Calculated properties

| formula | space group | case | method | remark | result |
|---|---|---|---|---|---|
| Sn4Pt2Mn | #166 | (10-11) facet, 11.1 Å thick | hybrid DFT (HSE06) | - | calculated electronic band gap 0.0 eV |
| Sn7Ir5 | #107 | Ga(Sn) (site 2 of 3), 1 of 21 replaced | DFT (r2SCAN) | - | density of electronic states g(E) within roughly 0.4 eV on either side of the Fermi level 0.371 states/eV per atom |
| NbLaBa2O6 | #12 | S(O) (5-fold site), 1 of 24 replaced | hybrid DFT (HSE06) | - | substitution energy 2.8 eV |
| Sr3SSe2 | #164 | (11-20) facet, 10.8 Å thick | DFT (PBEsol) | - | surface energy 0.8 J m⁻² |
| HgGa4Sb4Te | R3m | (11-20) surface, 8.7 Å film | SevenNet-l3i5 (machine-learned potential) | - | surface energy 0.3 J m⁻² |
| In4ClI3 | Cmmm | neutral Cl vacancy, 32-atom cell, from the pure elements | DFT (PBEsol) | doubtful: the cell's symmetry or starting geometry may have kept it from a lower structure | E_f 2.7 eV |
| Cs2SnBr4I2 | I4/mmm | - | DFT (PBEsol) | doubtful | harmonic mean of the directional hole effective masses 0.882 m₀ |
| PtSn2S5Se | - | neutral V(Sn) (next to 5 S and 1 Se) in a sheet, 27-atom simulation cell, with respect to the elemental phases | DFT (PBEsol) | - | E_f 3.7 eV |
| K3NaAg2SbBi | Pm | - | hybrid DFT (HSE06) | - | V/N 34 Å^3/atom |
| MnPtTe4 | P2/m | - | DFT (r2SCAN) | - | net magnetic moment μ 0.5 μB per atom |
| SnGe2Si3C2 | #8 | - | MACE-MPA-0 (machine-learned potential) | doubtful: it relaxed to a cell whose proportions differ from the given one's by over 8% | V/N 17 Å^3/atom |
| Zn12Ag3Ti | #123 | neutral V(Zn) (site 1 of 5), 32-atom simulation cell, with respect to the elemental phases | hybrid DFT (HSE06) | doubtful: it includes the strain energy of another functional's geometry | E_f 1.5 eV |
| tetragonal yttrium disilicide | - | Zr(Y), 1 of 10 replaced | MS1 | - | density of electronic states g(E) within roughly 0.4 eV on either side of the Fermi level 0.371 states/eV per atom |
| Rh6VMg5 | #65 | (010) facet, 6.5 Å thick | DFT (PBEsol) | - | density of electronic states g(E) within roughly 0.2 eV on either side of the Fermi level 0.620 states/eV per atom |
| InAlW2O8 | #47 | - | DFT-LDA | - | calculated electronic band gap 0.0 eV |
| YSeO3F | #11 | (010) facet, 14.0 Å thick | hybrid DFT (HSE06) | - | electron affinity χ 2.1 eV |
| ilmenite cadmium metastannate | - | Be(Sn), 1 of 8 replaced | optB86b-vdW | - | total spin magnetic moment of the cell 1.999 μB; maximum spin magnetic moment on a single atom 0.405 μB |
| Co8MoNbTa2 | #156 | neutral V(Co) (site 1 of 4), cell size N_atoms = 36 | DFT (PBEsol) | - | density of electronic states g(E) within roughly 0.4 eV on either side of the Fermi level 1.456 states/eV per atom; electron spin polarization in an energy window around E_F -4.11 %; total spin magnetic moment of the cell 6.838 μB; maximum spin magnetic moment on a single atom 0.827 μB |
| Cu2CdSiS2Se2 | Fmm2 | (110) surface, 11.1 Å film | BEEF-vdW | - | electron affinity χ 5.1 eV |
| SnZr2Hf2Se10 | #164 | neutral V(Zr), cell size N_atoms = 45 | r²SCAN+D3(BJ) | - | mean outward displacement of first-shell atoms from the defect site -0.140 Å; largest host-atom relaxation distance 0.155 Å |
| Y2RbCsSe4 | #187 | - | DFT (r2SCAN) | - | V/N 32 Å^3/atom |
| Sn3PtS7Te | R3m | - | hybrid DFT (HSE06) | - | calculated largest spacing between adjacent energy levels near the Fermi level 1.081 eV; calculated electronic gap between occupied and empty levels 1.081 eV |
| Ba3SnCl2 | Immm | (100) surface, 9.5 Å film | DFT-LDA | - | surface energy 0.7 J m⁻² |
| CoPt4Cu5 | P-1 | - | MS-PBEl | doubtful: it includes the strain energy of another functional's geometry | formation energy from the elements -0.1 eV per atom |
| BaCo2Ga5 | Immm | (010) surface, 10.3 Å film | DFT (PBEsol) | - | surface energy 1.2 J m⁻² |
| RhZnCuO4 | #74 | neutral Zn(Rh), 28-atom simulation cell, with respect to the elemental phases | DFT (PBEsol) | doubtful: two programs disagree under PBEsol | E_f -0.2 eV |
| SnCs2Cl2I2 | #139 | (100) facet, 11.1 Å thick | DFT (r2SCAN) | - | ionization potential (IP) 5.1 eV |
| chromium dibromide | #136 | (001) facet, 3.7 Å thick | PBEsol+U | - | calculated electronic band gap 1.0 eV |
| HfZrSnSe6 | - | Ta substituting for Zr in a sheet, 1 in 4 | hybrid DFT (HSE06) | - | WF 5.6 eV |
| Ru3Rh2CoAl6 | Immm | (001) surface, 6.3 Å film | N12 | doubtful: it includes the strain energy of another functional's geometry | surface energy 2.5 J m⁻² |
| AlCu3Ti2 | #194 | neutral V(Al), cell size N_atoms = 36 | DFT (r2SCAN) | doubtful | total spin magnetic moment of the cell 19.09 μB |
| TaVAl6 | P4/mmm | - | PET-OMAD-S (machine-learned potential) | - | formation energy from the elements -0.3 eV per atom |